First-principles data

compound; symmetry; case; theory; a-axis length [Å]; lattice parameter c [Å]; density [g/cm3]; mean NN distance [Å]
LiZnBiS4; I-4; at 0.5 GPa; r2SCAN; 5.632; 10.49; 4.086; 2.358